Simulation summary

Q: What does r²SCAN+rVV10 give for the (001) surface of TaI2Cl2 (Immm)?
A: The surface energy is 0.16 J/m^2.

Q: What does r²SCAN give for the (001) surface of SrSeO4 (Pbcn)?
A: The surface energy is 0.07 J/m^2.

Task: estimate the r²SCAN result for a (001) slab of calcium cadmium phosphide Ca2CdP2 (Cmc21, no. 36) (remark: may be polar).
Answer: surface energy 0.84 J/m^2

Q: What does r²SCAN give for a (12-32)-oriented rhombohedral perovskite GaLaO3 surface?
A: The surface energy is 1.24 J/m^2.

Q: What does r²SCAN give for the (211) surface of La3Sc5O12 (Ia-3d)?
A: The surface energy is 1.43 J/m^2.

Task: estimate the r²SCAN+rVV10 result for a (11-23) slab of magnesium mercury telluride Mg3HgTe4 (R3m, no. 160).
Answer: surface energy 0.49 J/m^2

Task: estimate the r²SCAN+rVV10 result for a (11-1)-oriented Sb3Se4 surface (C2/m, no. 12).
Answer: surface energy 0.20 J/m^2

Task: estimate the r²SCAN result for the (021) surface of monoclinic Cu2SiS3 (Cc) (remark: may be polar).
Answer: surface energy 0.53 J/m^2

Q: What does r²SCAN give for a (012) slab of zirconium nickel phosphide Zr2NiP (P21/m, no. 11) (non-spin-polarized)?
A: The surface energy is 1.69 J/m^2.

Q: What does r²SCAN give for a (311) slab of Hf-Mo compound HfMo2 (Fd-3m, no. 227)?
A: The surface energy is 2.84 J/m^2.

Q: What does r²SCAN give for the (121) surface of Sr2MnRuO6 (I4/m)?
A: The surface energy is 1.26 J/m^2.

Q: What does r²SCAN give for a (11-20) slab of Fe-Co-Ga compound FeCo4Ga (P3m1, no. 156)?
A: The surface energy is 2.17 J/m^2.

Q: What does r²SCAN give for a (101)-oriented Cu2B2TeS3 surface (C2, no. 5)?
A: The surface energy is 0.35 J/m^2.

Q: What does r²SCAN give for a (211)-oriented AuHgSeF surface (Pmma, no. 51)?
A: The surface energy is 0.08 J/m^2.

Q: What does r²SCAN+rVV10 give for a (310)-oriented Mg3TeSe2 surface (Cmc21, no. 36)?
A: The surface energy is 0.53 J/m^2.

Task: estimate the r²SCAN result for a (20-21) slab of zinc hafnium nitride ZnHfN2 (P3m1, no. 156).
Answer: surface energy 1.77 J/m^2